compound, space group, system, functional, remark, result, measured
LuZnGaO4, R3m, -, DFT (r2SCAN), -, magnetic moment per atom 0.0 μB/atom, -
Zr3TlS, Cmcm, "neutral sulfur vacancy defect (VS), S-rich chemical potentials", DFT (r2SCAN), -, E_form 4.4 eV, -
YHf3BN3, Pm-3m, -, DFT (r2SCAN), -, modulus of rigidity (G) 175 GPa; tensile modulus 416 GPa, -
Bi2Te3, C2/m, interstitial F, the study of a defect in DD-RSH-CAM (with r²SCAN+rVV10's lattice and size correction), -, EC − ED (DD-RSH-CAM) 0.19 eV; defect acceptor level above the VBM (DD-RSH-CAM) 0.24 eV; DD-RSH-CAM energy separation between the deepest defect level and the nearer of the VBM and CBM 0.19 eV, -
CdInAsS, R3m, -, r²SCANh, -, calculated minimum direct band gap 1.00 eV; calculated SOC-corrected band gap 0.88 eV; density 5.17 g/cc; energy above the lowest-energy combination of other phases 20 meV atom⁻¹, -
Y3PtAg2, P4/mmm, -, DFT (r2SCAN), -, bulk modulus B0 84 GPa, -
CaSn2O4, Imma, -, DFT (r2SCAN), -, bulk modulus B0 77 GPa, -
Cu2ZnGeTeS3(021), Cm, -, DFT (r2SCAN), may be polar, surface energy σ 0.5 J m⁻², -
BaZnS2, Pnma, "start: r²SCAN, carriers: electrons", "G0W0@r²SCAN, with spin-orbit coupling where it matters, averaged at 300 K", -, G0W0 avg. electron mass m* 0.50 m₀, -
Ba2CaWO6, I4/m, -, hybrid DFT (HSE06), -, formation energy -2.9 eV/atom, -
KCu4S3(103), P4/mmm, -, DFT (r2SCAN), perhaps lowered by a distortion, surface energy σ 0.3 J m⁻², -
zinc-blende cobaltous oxide, F-43m, -, DFT (r2SCAN), -, elongation of the Wulff shape 1; flatness of the equilibrium crystal habit 1; surface area fraction of the dominant form on the equilibrium crystal shape 100 %; area-averaged γ of the equilibrium crystal shape (ECS) 1.098 J m⁻²; formation energy of a 5 nm nanoparticle -1.015 eV/atom; sphericity of the equilibrium crystal shape 0.90, -
Gd3LuTa12O36, Cm, -, DFT (r2SCAN), -, bulk modulus B0 147 GPa, -
rock-salt strontium monoxide, -, -, DFT (r2SCAN), -, bulk modulus B0 94 GPa, bulk modulus = 91 GPa
Sr4LaFe4CrO15, Cm, -, DFT (r2SCAN), -, density 5.91 g/cc; energy above the lowest-energy combination of other phases 21 meV atom⁻¹; cohesive energy 5.51 eV/atom; N(EF) 0.14 per eV per atom, -
ScIrGe(101), Pnma, -, DFT (r2SCAN), "on (101), with the saddle 0.14 eV below the gas", dissociative adsorption barrier of gas-phase H2 (r2SCAN) 0 eV, -
Ag8Hg3Ge4RuTe8S8, C2, -, r²SCAN+rVV10, -, calculated bandgap energy 0.0 eV, -
Sc4ZrN5(31-2), C2/m, -, DFT (r2SCAN), -, surface energy σ 1.4 J m⁻², -
ordered Hg0.25Cd0.75Se, P-43m, -, hybrid DFT (HSE06), -, lowest formation energy of an AB + BA antisite defect pair -0.01 eV, -
CsNdW2O8, C2/c, neutral tungsten vacancy defect (VW), DFT (r2SCAN), 4f moments left out, change in net spin moment caused by a single vacancy 0.00 Bohr magnetons, -
DyHf4N6(10-1), C2/m, -, DFT (r2SCAN), -, surface energy σ 1.1 J m⁻², -
La5C2I9, P-1, -, DFT (r2SCAN), -, volume per atom 35 Å³ per atom, -
LaCoB5O10, P2_1/c, -, r²SCAN+U, the magnetic order is undecided, maximum atomic magnetic moment μ_max 2.63 Bohr magnetons; saturation magnetization 0.22 T; energy of the lowest non-ferromagnetic order relative to the ferromagnetic state 0.0 meV per magnetic atom, -
NaSc(SO4)2, C2/m, -, hybrid DFT (HSE06), -, calculated bandgap energy 6.2 eV, -
gallium sesquiselenide (Ga2Se3), P-3m1, (11-22)-oriented surface, r²SCAN+rVV10, perhaps lowered by a distortion, surface energy σ 0.2 J m⁻², -
Fe9Co7, Pm-3m, interstitial H, DFT (r2SCAN), -, H binding energy (one added atom) -0.64 eV; relaxation volume of one H interstitial 4.1 Å3, -
MnAu(112), P4/mmm, -, DFT (r2SCAN), -, surface energy σ 1.3 J m⁻², -
Lu2W3O12, Pbcn, -, hybrid DFT (HSE06), -, calculated minimum direct band gap 6.29 eV, -
h-yttrium indate, -, -, hybrid DFT (HSE06), -, magnetic moment per atom 0.0 μB/atom, -
CuV5O12, C2/m, -, r²SCAN+U, -, bulk modulus B0 105 GPa, -
Li2GeOS2, Cmc2_1, -, DFT (r2SCAN), -, flatness of the equilibrium crystal habit 2.419; surface area fraction of the dominant form on the equilibrium crystal shape 51 %; area-averaged γ of the equilibrium crystal shape (ECS) 0.26 J m⁻²; formation energy of a 5 nm nanoparticle -1.317 eV/atom, -
Tl5Te3, I4/mcm, -, r²SCAN+rVV10, -, magnetic moment per atom 0.0 μB/atom, -